Computed values

[HISS] O vacancy with added 2 H near the interface of SiO2 on the polar faces of 4H-SiC, 2.6 Å into the amorphous SiO2 from interface 1, the Si face, (0001), of 4H-SiC against SiO2 (remark: one site in one model; a metastable level in HSE06; includes a wider rearrangement of the stack; its rebonding leaves an atom further out short of a bond; the same calculation in HSE06 missed its lab check): trap energy ET − EV for the +2/+1 transition, with EV of 4H-SiC = 1.42 eV, trap energy ET − EV for the +1/0 transition, with EV of 4H-SiC = 1.11 eV